Calculated properties

## intermetallic SrLaAg2Sn2 (No. 164)
DFT (r2SCAN) results
formation energy: -0.63 eV per atom

## α-Bi2Te3
rVV10 results
remark: without LO-TO splitting
top zone-centre optical mode: 133 1/cm
measured: highest zone-centre phonon 134 cm⁻¹ (single crystal, 298 K, A1g Raman mode, bulk, Raman spectroscopy)

## Rb2PtSe2 (rubidium platinum selenide) (No. 71), (100) plane strained biaxially by +1.2%
hybrid DFT (HSE06) results
lowest zone-center optical phonon frequency (negative if imaginary): 47.65 1/cm

## ordered Cs0.5Li0.5CuBr2 (No. 23), [100] axis strained by +1%, remaining dimensions unchanged
hybrid DFT (HSE06) results
calculated direct gap E_g,dir: 4.274 eV

## ordered K0.5Rb0.5NaSe (No. 99)
PET-OMat-S+D3(BJ) (machine-learned potential) results
K_0: 22 GPa

## intermetallic NiPt5Fe2 (No. 139), (001) plane strained biaxially by -3.6%, remaining dimensions unchanged
DFT (r2SCAN) results
total magnetic moment per atom: 1.18 Bohr magnetons per atom

## Rb2Ra2S2O (Cm)
DFT-PBEsol results
static k value: 10.6

## GaPV2O8 (C2/m)
DFT (r2SCAN) results
lowest zone-center optical phonon frequency (negative if imaginary): 123.0 1/cm

## LiZrCu4 (F-43m), +1.5% shear strain between [110] and [001]
DFT (r2SCAN) results
remark: without LO-TO splitting
top zone-centre optical mode: 362 1/cm

## Sn3S2Se4 (No. 164), (0001) plane strained biaxially by +3%
r2SCAN+rVV10 results
strain energy: 18.12 meV/atom
average in-plane stress (σ_xx + σ_yy)/2 (tensile > 0): 3.657 GPa

## VZr2S3Se3 (No. 156)
TASK results
DOS within ~0.2 eV of E_F: 0.244 states/eV per atom
DOS spin polarization near E_F: 85.48 %
largest on-site spin moment: 1.795 μB

## AsSeCl (No. 12), at 4 GPa
optB88-vdW results
cell volume per atom: 22.5 A^3/atom

## intermetallic Pt4Au (No. 87)
DFT-PBEsol results
cell volume per atom: 15.4 A^3/atom

## SrZnSn (P63/mmc)
hybrid DFT (HSE06) results
calculated band gap: 0.00 eV

## intermetallic VNi2Ag (No. 123)
hybrid DFT (HSE06) results
cell volume per atom: 12.8 A^3/atom

## ordered Al1.5Ga0.5Te3 (No. 1)
LMBJ results
electron effective mass: 0.37 m₀